DFT results

vacancy-mediated diffusion of substitutional Ta paired with a vacancy on the Al sublattice along the Σ3 (111)[1-10] symmetric tilt boundary of CsCl-type IrAl by RPBE (remark: not checked against measurements) -> segregation energy from the same defect in bulk IrAl (negative if bound) -0.28 eV